{"compound": "(101)-oriented In3AlSb4 surface", "space_group": "#121", "system": "terminated by In over Sb, from the bulk band edges", "method": "r2SCAN+rVV10", "electron affinity [eV]": 4.23}
{"compound": "(110)-oriented Pb4ZrTi3O12 surface", "space_group": "#107", "system": "terminated by half a layer of O over Pb2ZrTiO2, from the bulk band edges", "method": "DFT-HSE06", "electron affinity [eV]": 2.46}
{"compound": "(101)-oriented Sm(SeO3)Cl surface", "space_group": "#62", "system": "terminated by O over Se, from the bulk band edges", "method": "DFT-HSE06", "remark": "4f levels left out", "electron affinity [eV]": 2.44}
{"compound": "(001)-oriented Ruddlesden-Popper Ba2SnO4 surface", "system": "terminated by O over Ba, from the bulk band edges", "method": "DFT-HSE06", "electron affinity [eV]": 0.35}
{"compound": "AgGaSeS", "space_group": "Cc", "system": "(110) surface, ending in Ag over Se, from the bulk band edges", "method": "DFT-r2SCAN", "electron affinity [eV]": 4.47}
{"compound": "(010)-oriented TlCuHfS3 surface", "space_group": "#63", "system": "terminated by Tl over 2 S, from the bulk band edges", "method": "DFT-r2SCAN", "electron affinity [eV]": 3.16}
{"compound": "BaSrCa2S4", "space_group": "Imma", "system": "(001) surface, ending in BaCaS2 over S, from the bulk band edges", "method": "DFT-HSE06", "electron affinity [eV]": 1.74}
{"compound": "(011)-oriented CsSmSiS4 surface", "space_group": "#19", "system": "terminated by half a layer of S over half a layer of Sm, S, Si, half a layer of S and S, from the bulk band edges", "method": "r2SCAN+rVV10", "remark": "4f levels left out", "electron affinity [eV]": 2.87}
{"compound": "(001)-oriented MnInAlSe4 surface", "space_group": "#82", "system": "terminated by half a layer of Al over 2 Se, from the bulk band edges", "method": "DFT-HSE06", "electron affinity [eV]": 4.90}
{"compound": "(001)-oriented mixed-valence perovskite CsAuI3 surface", "system": "terminated by half a layer of Cs over I, from the bulk band edges", "method": "r2SCAN+rVV10", "electron affinity [eV]": 4.27}
{"compound": "(110)-oriented Na2ZnCl4 surface", "space_group": "#62", "system": "terminated by 2 Cl over ZnCl, from the bulk band edges", "method": "DFT-r2SCAN", "electron affinity [eV]": 3.00}
{"compound": "(010)-oriented Ag2TeO3 surface", "space_group": "#14", "system": "terminated by O over Ag, from the bulk band edges", "method": "DFT-HSE06", "electron affinity [eV]": 4.06}